DFT results

compound  system  method  remark  result
a-InGaZnO4 at a low density of 5.53 g/cm³  Zn atom (neighbours O at 1.89 and 1.98 Å; H at 1.69 and 1.73 Å; nearest metal Zn at 2.95 Å; 1.69 Å from the defect) at an O vacancy holding two H (charge 0; as two H on metals; the missing O was bonded to 1 Ga and 2 Zn; nearest metals Zn at 1.7 Å, Ga at 2.2 Å, Zn at 2.6 Å, Zn at 3.3 Å and Ga at 3.7 Å)  HSE06 on r²SCAN geometries  such values missed their lab check; a learned potential made the glass; includes a lasting rearrangement of the glass  quadrupole coupling C_Q of ⁶⁷Zn 16.7 MHz; field-gradient asymmetry η 0.59
a-SiO2 slab with 4.1 surface OH per nm²  reaction OH* + BuSH → SBu* + H2O (BuSH = butanethiol), at a gas pressure of 10 Pa, in a 1.45 nm² simulation cell  transition-state theory on r²SCAN+rVV10  this method missed its lab check on sticking probabilities; one patch of a glass that a learned potential made; the slab has a lower form  Arrhenius activation energy of the reaction from the adsorbed state (250 °C) 1.53 eV; log10 of the prefactor of the reaction from the adsorbed state in s⁻¹ (250 °C) 11.9; log10 of the rate constant of the reaction from the adsorbed state in s⁻¹ (250 °C) -2.8; log10 of the reverse rate constant in s⁻¹ (250 °C) 8.7; log10 of the reaction probability per collision (250 °C) -12.4